DFT results

[LC-ωPBE-D3(BJ)/SMD//B3LYP-D4] HF-mediated Si–Ge bond hydrolysis in SiH₂(GeH₃)–GeH₃ (SiGe cluster model) in water, 1 M etchant, +3 explicit H2O, direct reaction, no adduct formed (remark: this method missed its lab check; ωB97M-V's barriers for Ge and SiGe are far above those from measured etch rates): Gibbs energy barrier at 25 °C (largest rise from the reactants or any minimum reached first) = 135.8 kJ/mol, log10 of the Eyring rate per bond in s⁻¹ (25 °C, 1 mol/L of etchant) = -11.0
[HSE06] wurtzite-structure ZnO with an overall cation-site Mg fraction of 25% and the dopants filling adjacent cation layers along c in turn, Zn₃₆Mg₁₂O₄₈ periodic cell, no epitaxial constraint, relaxed lattice (remark: not checked against measurements): longitudinal sound speed along c at open circuit = 6.75 km/s
[RPBE on r²SCAN geometries] Ta vacancy in amorphous Ta₃₆Si₁₄N₅₀, site-averaged (remark: not checked against measurements; a learned potential made the glass; only 1 site gave a value; sites were chosen for an easy hop of the host's atom): formation energy (against bulk Ta) = 1.80 eV
[r²SCAN+rVV10] a-C:H with 36 at.% H (modeled as C₉₆H₅₄), one CH4 molecule, most stable site in a single supercell, center 2.8 Å from the nearest unperturbed host atom, shortest guest–host distance d(H–H) = 2.33 Å, static (remark: the glass is a bond-switching model): harmonic wavenumber of the guest with the glass held still (7th highest mode) = 1320 cm-1, harmonic wavenumber of the guest with the glass held still (8th highest mode) = 1310 cm-1, harmonic wavenumber of the guest with the glass held still (9th highest mode) = 1300 cm-1, harmonic wavenumber of the guest with the glass held still (10th highest mode) = 200 cm-1, harmonic wavenumber of the guest with the glass held still (11th highest mode) = 170 cm-1, harmonic wavenumber of the guest with the glass held still (12th highest mode) = 160 cm-1
[PBEsol on r²SCAN geometries] Ru (ruthenium) [P6₃/mmc], substitutional As on the Ru site at the maximum of the generalized stacking fault energy (GSFE) curve for 1/3[11̄00] slip on the (0001) plane (remark: not checked against measurements; the reference site may not be converged): segregation energy (on the site nearest the fault plane, negative if bound) = -0.708 eV
[HSE06-D3(BJ)//r²SCAN+rVV10] LaF₃(0001) facet, reaction La* + 3 F* + HCl(g) → La vacancy + LaF2Cl(g) + HF(g) at a top La atom (originally bonded to 9 F), 1.33 nm² supercell (remark: r2SCAN+rVV10 missed its lab check on which materials etch): overall reaction energy per atom removed = 5.81 eV
[HSE06 (partly with r²SCAN force constants) + T-matrix and Boltzmann transport] ZB gallium arsenide, F_As defect, +2 charge state, F displaced from the lattice site on relaxation, without phonon–carrier scattering (remark: the same calculation in r2SCAN missed its lab check on dopants that give free carriers; the defect's scattering is probably a little low): lattice thermal conductivity at 300 K (1e17 defects/cm³) = 46.1 W/(m K), lattice thermal conductivity at 300 K (1e18 defects/cm³) = 45.0 W/(m K), lattice thermal conductivity at 300 K (1e19 defects/cm³) = 37.4 W/(m K), lattice thermal conductivity at 300 K (1e20 defects/cm³) = 18.8 W/(m K), lattice thermal conductivity at 300 K (1e21 defects/cm³) = 6.44 W/(m K)
[r²SCAN+rVV10] wurtzite AlN with Sr on 4.17% of the cation sites and Si on 4.17% of the cation sites, stress-free, one quasi-random Al44Sr2Si2N48 cell: volume per cation site = 21.28 Å³, c/a ratio = 1.604, mean internal parameter u = 0.3818
[r²SCAN + one-dimensional multiphonon theory with HSE06 coupling] α-aluminum oxide, Rh_Al defect, total magnetic moment 1 μB for q = -1 and 2 μB for q = -2 (remark: such values missed their lab check badly, and real capture can be far faster): direct multiphonon capture cross-section at 300 K (electron capture at charge -1) = 5e-17 cm²
[r²SCAN+rVV10//rev-vdW-DF2] the reaction CCCC* → 2 C2* on Si-terminated NbSi2(10-12) (remark: not checked against measurements): reaction energy (each species adsorbed separately) = 1.05 eV
[HSE06] InGaZnO4 [P2/m], Sn on In's site next to a vacancy of In, Ga and Zn ordered in rows, charge -1, spin 1/2, on the In site with 6 O at a mean 2.19 Å and the In site with 6 O at a mean 2.19 Å, about C1 symmetry, nucleus: Sn with 6 O at 1.98 to 2.19 Å, part of the defect, 5.31 Å from the atom with the most spin (remark: the isotropic part lacks core polarization): isotropic ¹¹⁹Sn hyperfine coupling a = 2.01 MHz, axial ¹¹⁹Sn hyperfine coupling b (A∥ = a + 2b) = -0.23 MHz
[HSE06] monoclinic HfO2 [P21/c], interstitial Mo, net spin 1 μB at charge -3 and 0 μB at charge -4 (remark: one charge is never the lowest (negative U); such energies were too low in their lab check): vertical photoionization energy (electron release from charge -4) = 1.10 eV
[r²SCAN + SOC] W₂Zr [Fd3̄m], cell and coordinates from the r²SCAN meta-GGA: ballistic conductance per area (across the (001) plane) = 0.475 ×10¹⁵ S/m², ballistic conductance per area (across the (110) plane) = 0.486 ×10¹⁵ S/m², ballistic conductance per area (across the (111) plane) = 0.485 ×10¹⁵ S/m²
[RPBE on rescaled rev-vdW-DF2 geometries] Ti in place of one Si atom in the top plane of the Si-terminated TaSi2(10-12) surface (remark: the same calculation in rev-vdW-DF2 missed its lab check on pure metals): substitution energy (Ti taken from solid Ti, Si returned to solid Si) = 1.17 eV, segregation energy (from the like site 4.2 Å deep, negative if this site is favored) = 0.22 eV
[rev-vdW-DF2] reaction PhEt* + O* → cyclo[C(CHCH3)CHCHCHCHCH]* + OH* on Mo(111), PhEt: ethylbenzene: C-H distance in the transition state (breaking bond) = 1.50 Å, H-O distance in the transition state (forming bond) = 1.29 Å, magnitude of the transition state's imaginary frequency (rigid slab) = 1502 cm-1, net Bader charge on the adsorbate in the transition state = -2.05 e, zero-point correction to the forward barrier = -0.14 eV
[CCSD(T)//ωB97X-D3(BJ)] polar dissociation of an isolated SnF(OH)₂ molecule to Sn(OH)₂⁺ and F⁻ by electron impact (remark: not checked against measurements): thermochemical threshold energy at 0 K = 9.08 eV